DFT results

Compound  Case  Functional  Remark  Result
a free-standing (111) film of 5 cation layers cut from monoclinic (P21/c) Hf0.5Zr0.5O2  Hf and Zr in alternate planes, at +3% biaxial strain, bare  one-shot HSE06 on r2SCAN+rVV10 orbitals and geometries  not checked against measurements; the k-mesh can miss a band edge  χ (bulk CBM, two-surface average) 2.50 eV
unsupported 6-cation-layer ZrO2 (100) slab cleaved from the antipolar Pbca phase  hkl in the 10.1 × 5.3 × 5.1 Å cell setting, O → 2 Cl substitution at a coverage of 1 per 27 Å² on each surface  HSE06 on r2SCAN+rVV10 geometries  not checked against measurements; the k-mesh can miss a band edge  χ (bulk CBM, two-surface average) 4.32 eV
isolated GeO2(001) slab of 10 cation planes built from the α-PbO2-like Pbcn phase  clean slab, indexed to a 4.3 × 5.3 × 4.8 Å bulk cell  one-shot HSE06 on r2SCAN+rVV10 orbitals and geometries  not checked against measurements; the k-mesh can miss a band edge  χ (bulk CBM, two-surface average) 5.02 eV
free-standing HfO2 slab (parent phase: polar orthorhombic Pca21, orientation: (100), cation layers: 4)  P ∥ c, 2 × (O → 2 F) per face, 25 Å² cell  one-shot HSE06 on r2SCAN+rVV10 orbitals and geometries  not checked against measurements; the k-mesh can miss a band edge  χ (bulk CBM, two-surface average) 4.00 eV
freestanding (01-12)-oriented α-Al2O3 (corundum structure, R-3c) film 8 cation layers thick  Miller indices referred to a 4.8 × 4.8 × 13.0 Å cell, 1 H2O adsorbed per 24 Å² surface cell on each side  r2SCAN+rVV10  not checked against measurements; sensitive to the arrangement of H; the k-mesh can miss a band edge  χ (bulk CBM, two-surface average) -0.14 eV
freestanding (100)-oriented rutile SnO2 (P42/mnm) film 6 cation layers thick  adsorbate-free  one-shot HSE06 on r2SCAN+rVV10 orbitals and geometries  not checked against measurements; a one-shot gap may be too wide; the k-mesh can miss a band edge  electron affinity χ (two-surface average) 6.14 eV; calculated band-gap energy (counting any surface states) 3.06 eV
(-201)-oriented freestanding β-Ga2O3 (C2/m) film 6 cation layers thick  planes indexed in a 12.2 × 3.0 × 5.8 Å lattice, (2×1) surface mesh, loading of 6 H2O/45 Å² on each face  one-shot HSE06 on r2SCAN+rVV10 orbitals and geometries  not checked against measurements; some molecules are loosely bound and turn easily; sensitive to the arrangement of H; the k-mesh can miss a band edge  χ (bulk CBM, two-surface average) 3.77 eV
a free-standing (100) film of 12 cation layers cut from anatase (I41/amd) TiO2  bare  one-shot HSE06 on r2SCAN+rVV10 orbitals and geometries  not checked against measurements; one-shot gaps come out too wide in this compound; the k-mesh can miss a band edge  EA (bulk band edge, higher-vacuum-level surface) 4.06 eV; electron affinity χ of the lower-E_vac face, referenced to the bulk conduction band minimum 4.04 eV
substrate-free film of 3 cation planes cut parallel to (110) from a halite-type MgO crystal (Fm-3m)  adsorbate-free  one-shot HSE06 on r2SCAN+rVV10 orbitals and geometries  not checked against measurements; the k-mesh can miss a band edge  χ (bulk CBM, two-surface average) -0.90 eV
free-standing (10-11) film of 4 cation layers cut from hexagonal (P-3m1) La2O3  clean slab, indexed to a 3.9 × 3.9 × 6.1 Å bulk cell  r2SCAN+rVV10  not checked against measurements; the k-mesh can miss a band edge  χ (bulk CBM, two-surface average) -2.08 eV